Simulation summary

Calculations on SiH (space group P-3m1) (-1% biaxial strain in the (0001) plane) with DFT (r2SCAN) yield an electron effective mass m* of 0.30 m_e.

Calculations on Mo2Re2S7Se (space group P3m1) with PBE+rVV10L yield a density of states within about 0.4 eV of the Fermi energy of 0.399 states/eV per atom.

Calculations on Ta2F (space group C2/m) with DFT-PBE (remark: doubtful: it includes the strain energy of another functional's geometry) yield a formation enthalpy of -0.8 eV per atom.

Calculations on Ti3C2 MXene (space group P63/mmc) with DFT (LDA) (remark: doubtful: it includes the strain energy of another functional's geometry) yield a formation enthalpy of -0.8 eV per atom.

With DFT-PBEsol, we obtain for ZnBi (space group Pbca) a longest center-to-vertex distance in the Bi coordination polyhedron of 3.013 Å.

With DFT (LDA), we obtain for BaSrZr2O6 (space group Amm2) (remark: doubtful: it includes the strain energy of another functional's geometry) a formation enthalpy of -3.6 eV per atom.

With DFT-PBEsol, we obtain for Mg2CdZnO4 (space group P3m1) (at 6 GPa) a computed lowest direct band-gap energy E_dir of 1.011 eV.

Calculations on indium mononitride (space group F-43m) with PBE+D3(BJ) yield an energy difference ΔE with respect to the wurtzite phase of 9.25 meV atom⁻¹.